Q: What does r²SCAN+rVV10 with HSE06 band edges give for the hexagonal Ru(0001)/monoclinic La2SiO5(010) contact (remark: this method failed a lab check: a barrier's change between two metals on one substrate)?
A: The electron barrier is 2.83 eV and the hole barrier is 3.41 eV.

Task: estimate the r²SCAN+rVV10 with HSE06 band edges result for the cubic Au(111)/tetragonal CsN3(100) contact (remark: this method failed a lab check: a barrier's change between two metals on one substrate).
Answer: electron barrier 3.42 eV and hole barrier 1.99 eV

Q: What does r²SCAN+rVV10 with HSE06 band edges give for the hexagonal MoP(10-10)/orthorhombic Cu2CdSiS4(110) contact (remark: this method failed a lab check: a barrier's change between two metals on one substrate)?
A: The electron barrier is 1.30 eV and the hole barrier is 1.05 eV.

Task: estimate the r²SCAN+rVV10 with HSE06 band edges result for P63/mmc Zr(0001) on F-43m BeTe(110) (remark: this method failed a lab check: a barrier's change between two metals on one substrate).
Answer: electron barrier 0.968 eV and hole barrier 1.42 eV

Q: What does r²SCAN with HSE06 band edges give for ZnTe(110) covered by Ag (remark: this method failed a lab check: a barrier's change between two contacts on one III–V crystal; this method failed a lab check: a barrier's change between two nitrides or other such compounds on Si or Ge)?
A: The electron barrier is 1.30 eV and the hole barrier is 0.655 eV.

Q: What does r²SCAN+rVV10 with HSE06 band edges give for Al3Sc(111) bonded to rhombohedral trifluoride-structured AlF3(01−12)?
A: The electron barrier is 2.33 eV.

Q: What does r²SCAN+rVV10 with HSE06 band edges give for the 1L-WSSe (S side down)/NbN(100) interface (remark: this method failed a lab check: a barrier's change between two contacts, against spectra)?
A: The electron barrier is 0.430 eV and the hole barrier is 1.50 eV.

Q: What does r²SCAN+rVV10 with HSE06 band edges give for the cubic Ag(100)/orthorhombic Al4CO4(010) contact, lattice match 2 (remark: this method failed a lab check: a barrier's change between two metals on one substrate)?
A: The electron barrier is 1.63 eV and the hole barrier is 3.58 eV.